DFT results

* IrTeBr (C2/m): r2SCAN+rVV10 magnetic moment 0.0 μ_B/atom
* ZrPCl (Pmmn): r2SCAN+rVV10 magnetic moment 0.0 μ_B/atom
* C<sub>4</sub>N<sub>4</sub>S<sub>4</sub> (P-1): r2SCAN+D4 V/N 14 Å³ per atom
* Ti2CoIr (Fm-3m): r2SCAN meta-GGA ρ 10.12 g/cc, formation energy ΔE<sub>cp</sub> relative to the most competing phases -56 meV/atom, E<sub>coh</sub> per atom 6.04 eV/atom, total density of states (TDOS) at E<sub>F</sub> 0.58 per eV per atom
* Co<sub>2</sub>MnHf (Fm-3m): r2SCAN meta-GGA ΔE<sub>f</sub> -0.3 eV/atom
* PdUAsH (P3m1): r2SCAN meta-GGA maximum local moment m<sub>max</sub> 2.24 μB, Fermi-level spin polarization magnitude 73 %
* LuOBr (R-3m): HSE06 hybrid DFT theoretical lowest direct bandgap 5.16 eV
* cubic WCaBa<sub>2</sub>O<sub>6</sub>: r2SCAN meta-GGA ΔE<sub>f</sub> -3.1 eV/atom
* W<sub>2</sub>RbOF<sub>5</sub> (F222): r2SCAN+rVV10 ΔE<sub>f</sub> -2.3 eV/atom
* CuNaTe (P4/nmm): r2SCAN meta-GGA theoretical lowest direct bandgap 1.23 eV
* PbFCl-type LaSeF (P4/nmm): DD-r2SCANH with spin-orbit coupling difference between the lowest direct and fundamental band gaps (E<sub>dir</sub> − E<sub>g</sub>) in DD-r2SCANH 0.00 eV
* CaCrO4 (I41/amd), element: Li: r2SCAN+U average Li binding energy at interstitial sites 2.49 eV/atom, mean lithium intercalation potential 2.49 V, relative volume change on filling with lithium 4.3 %, number of Li atoms inserted per formula unit 1, decomposition energy after filling with lithium (negative if stable) 28 meV/atom
* GaInCu<sub>2</sub>Te<sub>4</sub> (I-4), (102) surface: r2SCAN meta-GGA specific surface energy 0.4 J/m2
* quadruple perovskite Fe<sub>4</sub>Cu<sub>3</sub>CaO<sub>12</sub> (Im-3), j: 1.0, double counting: fixed, kelvin: 600: PBEsol+DMFT at 600 K with J = 1 eV and a fixed double counting share of the density of states projected onto magnetic ions at the poorer gap edge in dynamical mean-field theory (0 if there is no gap or a wide band sets it) 0.0 %
* Lu2O2S (P-3m1): DFT (PBE) ΔE<sub>f</sub> -3.1 eV/atom
* rock-salt TlBr (Fm-3m): DFT (PBE) ΔE<sub>f</sub> -0.9 eV/atom [experiment: TlBr (Pm-3m): formation enthalpy -173.2 kJ/mol (298.15 K)]